Simulation summary

r2SCAN meta-GGA gives lanthanum aluminum germanide (La3Al3Ge2) (space group Cmcm) a R(450 nm) of 46 %, a R(550 nm) of 46 %, a R(633 nm) of 49 % and a R(650 nm) of 50 %.
r2SCAN meta-GGA gives CaYCuZn intermetallic (space group F-43m) a R(450 nm) of 39 %, a R(550 nm) of 33 %, a R(633 nm) of 45 % and a R(650 nm) of 50 %.
r2SCAN meta-GGA predicts that Nb2CrMn3 intermetallic (space group R-3m) has a R(450 nm) of 58 %, a R(550 nm) of 58 %, a R(633 nm) of 59 % and a R(650 nm) of 59 %.
r2SCAN meta-GGA gives Sr3Sn4 intermetallic (space group Immm) a R(450 nm) of 47 %, a R(550 nm) of 41 %, a R(633 nm) of 37 % and a R(650 nm) of 36 %.
r2SCAN+rVV10 predicts that BaSrSb4 (space group Pm) has a R(450 nm) of 49 %, a R(550 nm) of 44 %, a R(633 nm) of 43 % and a R(650 nm) of 43 %.
r2SCAN meta-GGA predicts that YBi2F11 (space group Ibam) has a R(450 nm) of 5 %, a R(550 nm) of 4 %, a R(633 nm) of 3 % and a R(650 nm) of 5 %.
r2SCAN meta-GGA predicts that RhPtAuIn (space group Pmmm) has a R(450 nm) of 51 %, a R(550 nm) of 56 %, a R(633 nm) of 60 % and a R(650 nm) of 61 %.
r2SCAN meta-GGA predicts that Zr5Fe3 intermetallic (space group P4/mmm) has a R(450 nm) of 53 %, a R(550 nm) of 54 %, a R(633 nm) of 58 % and a R(650 nm) of 59 %.
r2SCAN meta-GGA predicts that Co3Ru intermetallic (space group I4/mmm) has a R(450 nm) of 58 %, a R(550 nm) of 63 %, a R(633 nm) of 63 % and a R(650 nm) of 63 %.
r2SCAN meta-GGA predicts that Sc2WRu3 intermetallic (space group Cmmm) has a R(450 nm) of 56 %, a R(550 nm) of 57 %, a R(633 nm) of 58 % and a R(650 nm) of 58 %.
r2SCAN meta-GGA gives Ag3Au8Al2 intermetallic (space group P2/m) a R(450 nm) of 69 %, a R(550 nm) of 78 %, a R(633 nm) of 80 % and a R(650 nm) of 81 %.
r2SCAN meta-GGA predicts that Sr2Rh4Sn3Bi intermetallic (space group P-4m2) has a R(450 nm) of 44 %, a R(550 nm) of 51 %, a R(633 nm) of 57 % and a R(650 nm) of 59 %.